Simulation summary

cadmium(II) iodide (#164), nanosheet, 4 layers thick
functional: HSE06+D3
E_vac − E_CBM: 3.68 eV

In4AlP2Sb3(010) surface (#8), 6.5 Å slab
functional: EV93
E_vac − E_CBM: 4.00 eV

MgTl2Cl4(010) surface (#12), 9.5 Å slab
functional: HSE
E_vac − E_CBM: 2.67 eV

InSnBr3(10-10) surface (#148), 4.5 Å slab
functional: GGA-PBEsol
E_vac − E_CBM: 3.00 eV

LiAuH2 (R-3m), (11-20) surface, 4.7 Å film
functional: HSE12
E_vac − E_CBM: 2.96 eV

Cs2TlCl5(100) surface (#107), 15.4 Å slab
functional: HISS+SOC
E_vac − E_CBM: 4.33 eV

BaCaSi(100) surface (#62), 4.2 Å slab
functional: r2SCAN+rVV10
E_vac − E_CBM: 1.87 eV

ordered Hg0.25Zn0.75Te(010) surface (#8), 8.7 Å slab
functional: BEEF-vdW
E_vac − E_CBM: 4.02 eV